{"compound": "amorphous gallium zinc oxide with an atomic Ga:Zn ratio of 1:5", "system": "11 O atoms (those within 4 Å of the defect) at an O vacancy (charge +2; the missing O was bonded to 4 Zn; nearest metals Zn at 2.1 Å, Zn at 2.4 Å, Zn at 2.5 Å, Zn at 2.5 Å and Zn at 3.0 Å)", "method": "r2SCAN", "remark": "not checked against measurements; a learned potential made the glass; without the cell's charged background, about 0.2 eV higher per unit of positive charge", "mean initial-state O 1s binding-energy shift (relative to the same atoms without the defect) [eV]": 0.25}
{"compound": "amorphous indium gallium oxide with an atomic In:Ga ratio of 1:2", "system": "21 non-hydroxyl O atoms (those within 4 Å of the defect) at an O vacancy holding two H (charge +2; as one H on metal and a hydroxyl; the missing O was bonded to 3 Ga; nearest metals Ga at 2.0 Å, Ga at 2.1 Å, Ga at 2.3 Å, Ga at 2.8 Å and Ga at 3.1 Å)", "method": "r2SCAN", "remark": "not checked against measurements; a learned potential made the glass; without the cell's charged background, about 0.2 eV higher per unit of positive charge", "mean initial-state O 1s binding-energy shift (relative to the same atoms without the defect) [eV]": 0.16}
{"compound": "In2O3 (amorphous)", "system": "10 non-hydroxyl O atoms (those within 4 Å of the defect) at interstitial H (charge -1; as a hydroxyl; nearest metals In at 2.5 Å, In at 2.6 Å, In at 2.8 Å, In at 2.8 Å and In at 3.0 Å)", "method": "r2SCAN", "remark": "not checked against measurements; a learned potential made the glass; it may ionize in a larger cell; metals trap two of the electrons, and in HSE06 such forms are almost never as stable as charge +1; includes a lasting rearrangement of the glass; without the cell's charged background, about 0.2 eV higher per unit of positive charge", "mean initial-state O 1s binding-energy shift (relative to the same atoms without the defect) [eV]": 0.03}
{"compound": "amorphous indium gallium oxide with an atomic In:Ga ratio of 2:1", "system": "12 O atoms (those within 4 Å of the defect) at an O vacancy (charge +2; the missing O was bonded to 2 In and 1 Ga; nearest metals Ga at 2.0 Å, In at 2.3 Å, In at 2.5 Å, Ga at 2.7 Å and In at 3.0 Å)", "method": "r2SCAN", "remark": "not checked against measurements; a learned potential made the glass; without the cell's charged background, about 0.2 eV higher per unit of positive charge", "mean initial-state O 1s binding-energy shift (relative to the same atoms without the defect) [eV]": 0.13}
{"compound": "amorphous Ga-Zn oxide (Ga:Zn = 5:1)", "system": "16 O atoms (those within 4 Å of the defect) at an O vacancy with one H 2.0 Å away (charge -1; as H on metal; the missing O was bonded to 3 Ga; the metals nearest to the vacant site are Ga at 1.2 Å, Ga at 1.5 Å, Ga at 2.9 Å, Ga at 3.3 Å and Ga at 3.5 Å)", "method": "r2SCAN", "remark": "not checked against measurements; a learned potential made the glass; metals trap two of the electrons; includes a lasting rearrangement of the glass; without the cell's charged background, about 0.2 eV higher per unit of positive charge", "mean initial-state O 1s binding-energy shift (relative to the same atoms without the defect) [eV]": -0.12}
{"compound": "amorphous indium gallium oxide with an atomic In:Ga ratio of 1:1", "system": "12 O atoms (those within 4 Å of the defect) at an O vacancy (charge +2; the missing O was bonded to 1 In and 2 Ga; nearest metals In at 2.2 Å, Ga at 2.4 Å, Ga at 2.8 Å, In at 2.9 Å and In at 3.4 Å)", "method": "r2SCAN", "remark": "not checked against measurements; a learned potential made the glass; includes a lasting rearrangement of the glass; without the cell's charged background, about 0.2 eV higher per unit of positive charge", "mean initial-state O 1s binding-energy shift (relative to the same atoms without the defect) [eV]": 0.20}
{"compound": "In-Ga-Zn oxide (amorphous, 2:1:3 metal atomic ratio)", "system": "12 O atoms (those within 4 Å of the defect) at an O vacancy (charge 0; the missing O was bonded to 2 In and 2 Zn; nearest metals In at 1.3 Å, Zn at 2.1 Å, In at 2.4 Å, Zn at 3.1 Å and Zn at 3.1 Å)", "method": "r2SCAN", "remark": "not checked against measurements; a learned potential made the glass", "mean initial-state O 1s binding-energy shift (relative to the same atoms without the defect) [eV]": 0.08}
{"compound": "amorphous In-Zn oxide (In:Zn = 1:5)", "system": "11 non-hydroxyl O atoms (those within 4 Å of the defect) at interstitial H (charge +1; as a hydroxyl; nearest metals Zn at 2.4 Å, Zn at 2.5 Å, Zn at 2.5 Å, Zn at 2.6 Å and In at 2.7 Å)", "method": "r2SCAN", "remark": "not checked against measurements; a learned potential made the glass; without the cell's charged background, about 0.2 eV higher per unit of positive charge", "mean initial-state O 1s binding-energy shift (relative to the same atoms without the defect) [eV]": -0.08}
{"compound": "amorphous In-Ga-Zn oxide (In:Ga:Zn = 3:1:2)", "system": "11 O atoms (those within 4 Å of the defect) at an O vacancy (charge +2; the missing O was bonded to 3 In; nearest metals In at 2.5 Å, In at 2.6 Å, In at 3.0 Å, Zn at 3.2 Å and Zn at 3.4 Å)", "method": "r2SCAN", "remark": "not checked against measurements; a learned potential made the glass; without the cell's charged background, about 0.2 eV higher per unit of positive charge", "mean initial-state O 1s binding-energy shift (relative to the same atoms without the defect) [eV]": -0.06}
{"compound": "In-Ga-Zn oxide (amorphous, 1:2:1 metal atomic ratio)", "system": "13 O atoms (those within 4 Å of the defect) at an O vacancy holding one H (charge +1; as H on metal; the missing O was bonded to 1 In and 2 Ga; nearest metals Ga at 1.8 Å, Ga at 2.2 Å, In at 3.3 Å, In at 3.4 Å and Ga at 3.5 Å)", "method": "r2SCAN", "remark": "not checked against measurements; a learned potential made the glass; without the cell's charged background, about 0.2 eV higher per unit of positive charge", "mean initial-state O 1s binding-energy shift (relative to the same atoms without the defect) [eV]": 0.09}
{"compound": "amorphous gallium zinc oxide with an atomic Ga:Zn ratio of 1:2", "system": "10 O atoms (those within 4 Å of the defect) at an O vacancy (charge 0; the missing O was bonded to 1 Ga and 3 Zn; nearest metals Zn at 1.4 Å, Ga at 1.7 Å, Zn at 2.5 Å, Zn at 2.7 Å and Zn at 2.8 Å)", "method": "r2SCAN", "remark": "not checked against measurements; a learned potential made the glass", "mean initial-state O 1s binding-energy shift (relative to the same atoms without the defect) [eV]": 0.03}
{"compound": "amorphous InGaZnO4 (cooled at 3 K/ps)", "system": "11 non-hydroxyl O atoms (those within 4 Å of the defect) at interstitial H (charge +1; as a hydroxyl; nearest metals Ga at 2.2 Å, Zn at 2.4 Å, Zn at 2.4 Å, Zn at 2.5 Å and In at 2.7 Å)", "method": "r2SCAN", "remark": "not checked against measurements; a learned potential made the glass; without the cell's charged background, about 0.2 eV higher per unit of positive charge", "mean initial-state O 1s binding-energy shift (relative to the same atoms without the defect) [eV]": 0.21}